Computed values

Calculations on BGaTi₃ (Pm3̄m) with DFT (PBEsol) yield a lowest zone-center optical phonon frequency (negative if imaginary) of 151.9 cm^-1.
With HISS, we obtain for CGaSc₂Zr (P4/mmm) a lowest zone-center optical phonon frequency (negative if imaginary) of 137.8 cm^-1.
With r2SCAN meta-GGA, we obtain for Be₃HgTe₄ (P4̄3m) ((110) in-plane biaxial strain of +1.5%) a lowest zone-center optical phonon frequency (negative if imaginary) of 51.65 cm^-1.
With DFT (PBEsol), we obtain for HgK₂Se₄Sn (I4̄2m) ((001) in-plane biaxial strain of -3%) a lowest zone-center optical phonon frequency (negative if imaginary) of 39.08 cm^-1.